DFT results

Co$_2$PtNi (Cmmm), -1.5% [001] uniaxial strain
functional: PBEsol
lattice parameter a: 5.050 angstrom
lattice constant b: 7.281 angstrom
lattice parameter c: 2.542 angstrom
density ρ: 13.21 g/cm³
⟨d$_{NN}$⟩: 2.525 angstrom
shortest Ni nearest-neighbour distance: 2.525 angstrom